Calculated properties

crystal	space group	method	density of states within about 0.2 eV of the Fermi energy [states/eV per atom]
intermetallic La$_4$CoBi$_2$	#139	SOGGA	0.840